First-principles data

crystal, space group, system, theory, remark, result
Hf2CuPdAl2, C2/m, -, r²SCAN, -, softest optical mode frequency at q = 0 (negative if unstable) 93.49 cm^-1
OCl₂, I4₁/amd, -, LDA, -, softest optical mode frequency at q = 0 (negative if unstable) 82.78 cm^-1
YNbO₄ (yttrium niobium oxide), P2/c, [100] axis strained uniaxially by -1.2%, PBEsol, -, softest optical mode frequency at q = 0 (negative if unstable) 139.6 cm^-1
CdAlBiTe (cadmium aluminum bismuth telluride), R3m, -, r²SCAN, -, softest optical mode frequency at q = 0 (negative if unstable) 32.45 cm^-1; average lattice thermal conductivity at 300 K 7.070 W m⁻¹ K⁻¹; lattice thermal conductivity perpendicular to the c axis at 300 K 7.264 W m⁻¹ K⁻¹; lattice thermal conductivity in the c direction at 300 K 6.683 W m⁻¹ K⁻¹; mean κ_lat of the monoisotopic crystal at T = 300 K 7.175 W m⁻¹ K⁻¹
GeSe₂, I4/mcm, keeping the PbSe₂ lattice, LDA, "doubtful: differences from other cells or methods may come from unequal k-meshes, smearings or other settings", softest optical mode frequency at q = 0 (negative if unstable) -104.5 cm^-1
cubic antiperovskite Ca₃AuN, -, [001] axis strained uniaxially by +2.4%, PET-MAD-S 1.6 (machine-learned potential), -, softest optical mode frequency at q = 0 (negative if unstable) 60.31 cm^-1
NiAl3, C2/m, "+2% uniaxial strain along [100], other dimensions held", PET-OMAD-S (machine-learned potential), -, softest optical mode frequency at q = 0 (negative if unstable) 87.30 cm^-1
TiZr₂N (titanium zirconium nitride), Immm, -, PET-MAD-S 1.6 (machine-learned potential), -, softest optical mode frequency at q = 0 (negative if unstable) 156.3 cm^-1
GaAl₆P₇ (gallium aluminum phosphide), R3m, -, PET-OMat-S (machine-learned potential), -, softest optical mode frequency at q = 0 (negative if unstable) 52.29 cm^-1; average lattice thermal conductivity at 300 K 47.62 W m⁻¹ K⁻¹; lattice thermal conductivity perpendicular to the c axis at 300 K 55.82 W m⁻¹ K⁻¹; lattice thermal conductivity in the c direction at 300 K 31.21 W m⁻¹ K⁻¹; mean κ_lat of the monoisotopic crystal at T = 300 K 48.08 W m⁻¹ K⁻¹
Sr₂Zn₂In₂Cd₃Ga, C2, -, r²SCAN, -, softest optical mode frequency at q = 0 (negative if unstable) 42.12 cm^-1
SnPtS2Te2, P3m1, -, rev-vdW-DF2, -, softest optical mode frequency at q = 0 (negative if unstable) 24.51 cm^-1
ordered Cd₀.₆Hg₀.₄Se, I-4m2, [100] axis strained uniaxially by +1%, MACE-MPA-0+D3(BJ) (machine-learned potential), -, softest optical mode frequency at q = 0 (negative if unstable) 12.69 cm^-1
AlPS₂Se₂, C2, -, r²SCAN, -, softest optical mode frequency at q = 0 (negative if unstable) 65.57 cm^-1; ε∞ (isotropic average) 5.247; n∞ (orientational average) 2.291
ordered Mg₀.₄Zn₀.₆O, R3m, -, PBEsol, -, softest optical mode frequency at q = 0 (negative if unstable) 57.80 cm^-1
SrMgS2O8, R-3, "+3% biaxial strain in the (0001) plane, other dimensions held", HISS, -, softest optical mode frequency at q = 0 (negative if unstable) 48.67 cm^-1
SrPbWMoO₈, I-4, -, HSE06, -, softest optical mode frequency at q = 0 (negative if unstable) 57.26 cm^-1